DFT results

Formula; System; Functional; Remark; Result
α-quartz SiO2(0001) with 9.7 geminal silanols per nm²; "etch step (*O)SiF3 + Cl2(g) → *OCl + SiClF3(g) (Cl2 breaking the last Si-O back bond; once the site has reacted with 1 HF), 1.44 nm² cell"; HSE06-D3(BJ)//r²SCAN+rVV10 with a CCSD(T) cluster correction; "r2SCAN+rVV10 missed its lab check on barriers; a lower path may exist"; "activation barrier (from the adsorbed state) 3.58 eV; transition-state energy (relative to the separated reactants) 3.39 eV; reverse barrier (from the adsorbed products) 2.15 eV; overall barrier (largest rise from any state to a later one, desorption included) 3.58 eV"
Si(111), with one H on each top Si atom; etch step (*Si)GeCl3 + H2O(g) → *SiH + GeCl3(OH)(g) (H2O breaking the last Ge-Si back bond), 1.15 nm² cell; RPBE//r²SCAN+rVV10; r2SCAN+rVV10 missed its lab check on barriers; "activation barrier (from the adsorbed state) 2.26 eV; transition-state energy (relative to the separated reactants) 2.28 eV; reverse barrier (from the adsorbed products) 2.12 eV"